cleavage of chlorine from surface-bound SiH3Cl, with SiH3 and Cl both staying adsorbed, on Mo3Si(110) terminated by silicon | rev-vdW-DF2 | Si-Cl distance in the transition state (breaking bond) 2.63 Å | magnitude of the transition state's imaginary frequency (rigid slab) 83 cm-1 | net Bader charge on the adsorbate in the transition state -0.76 e | zero-point correction to the forward barrier -0.03 eV
Mg at the Σ13 (431)[-111] STGB in bcc Mo, substituting on the most compressed Mo site, one solute atom per 1.01 nm² | DFT-r2SCAN (remark: this method missed its lab check) | segregation energy from a substitutional site in bulk Mo (negative if bound) 0.12 eV
reaction Ti(HN(CH3)2)Cp(NH)* → TiCp(NH)* + HN(CH3)2* on N/Ti-terminated TiN(100) | harmonic transition-state theory on optB88-vdW//rev-vdW-DF2 (remark: the same calculation in rev-vdW-DF2 missed its lab check on barriers; no saddle, as the path falls straight to the products) | log10 of the forward rate constant in s⁻¹ (200 °C) 10.6 | log10 of the forward rate constant in s⁻¹ (300 °C) 11.2 | log10 of the forward rate constant in s⁻¹ (400 °C) 11.5 | log10 of the backward rate constant in s⁻¹ (300 °C, per site at unit coverages) 9.1
added Li atom in a-Zr2Al2O7, charge +1, mean over cells' lowest sites | DFT-r2SCAN (remark: a learned potential made the glass) | Bader charge of Li 0.89 e | net spin moment 0 μB
TiCl4 on the fluorinated anatase TiO2(101) surface, terminal F 5.2 nm⁻², bridging F 5.2 nm⁻², coverage 0.86 per nm², intact | RPBE-D3//r2SCAN+rVV10 (remark: not checked against measurements) | adsorption energy (negative if bound) -0.39 eV
interstitial N at the coincidence interface of C54 TiSi2(001) with Ta-terminated WC-type TaN(0001), one solute atom per 1.38 nm², matched at 7:19 surface cells, rotated by 4.2°, TaN strained by -1.2% and -1.8%, with a the shortest axis and c the longest | DFT-PBEsol (remark: not checked against measurements; an idealized interface, with no sites tried inside the TaN) | segregation energy from an interstitial site in bulk TiSi2 (negative if bound) (most stable site) -2.35 eV
gas-phase reaction Pt(CH2CHCH2)2 → Pt + CH2CHCH2CH2CHCH2 | rev-vdW-DF2//PBE0-D3(BJ) (remark: not checked against measurements; spin-orbit coupling is treated only roughly; a ground state's spin is unsure) | reaction enthalpy at 298 K 391.4 kJ/mol
interstitial H atom near the interface of Al2O3 with Al0.25Ga0.75N(0001), 1.4 Å into the amorphous Al2O3 from interface 1, the Ga face, (0001), of Al0.25Ga0.75N against Al2O3, bonded to 1 H at charge +1, bonded to 1 Al + 1 Ga at charge -1 | DFT-HSE06 (remark: one site in one model; the defect moves or rebonds away from this site; its depth differs with its charge; this method missed its lab check) | effective correlation energy U (charge 0) -0.57 eV
ZrO2/SiO2 bilayer on (001) silicon, Si atom (bonded to 4 O at 1.62 to 1.63 Å; 2.4 Å into the amorphous SiO2 from the Si/SiO2 interface at the channel's lower face) in a stack | HSE06 ΔSCF (remark: atoms' shifts narrowly missed their lab check; one small model of the interface; the frozen core made Si's shifts 12% too large in test molecules; includes this model's interface dipole) | core-level Si 2p binding-energy shift (relative to the mean line inside the Si) 3.87 eV
low-density amorphous InGaZnO4 (4.75 g/cm³), Zn atom (bonded to 3 O; 3.12 Å from the defect) at interstitial H (charge -1; as a hydroxyl; nearest metals Zn at 2.6 Å, In at 2.8 Å, In at 2.8 Å, Zn at 2.9 Å and Zn at 3.1 Å) | HSE06 on r2SCAN geometries (remark: such values missed their lab check; a learned potential made the glass; it may ionize in a larger cell; metals trap two of the electrons, and in HSE06 such forms are almost never as stable as charge +1) | quadrupole coupling C_Q of ⁶⁷Zn 49.4 MHz
wurtzite ZnO (space group P63mc), vacancy of Zn, net spin 2 μB at charge 0 and 1 μB at charge -1 | HISS | mass-weighted displacement ΔQ between the charge states (0/-1) 2.73 amu^½ Å | largest displacement of an atom between the charge states (0/-1) 0.18 Å
Gd-doped wurtzite AlN with Gd on 8.33% of cation sites, (0001) film at 0% biaxial strain, one quasi-random Al44Gd4N48 cell, uniform polarization reversal through the layered hexagonal structure | DFT-PBEsol | spontaneous polarization (half the charge switched along c) 126.2 μC/cm²